Task: estimate the r²SCAN+U result for Li2Co3O6 (space group Cc).
Answer: formation energy from the elements -1.47 eV per atom

Q: What does r²SCAN+U give for UAg3Cl2F6 (space group C2/m)?
A: The formation energy from the elements is -2.26 eV per atom.

Q: What does r²SCAN give for orthorhombic Ca$_2$VN$_3$ (space group Cmc2$_1$, no. 36)?
A: The formation energy from the elements is -1.36 eV per atom.

Task: estimate the r²SCAN+rVV10 result for rhombohedral AgTeSe (space group R3m, no. 160).
Answer: formation energy from the elements -0.03 eV per atom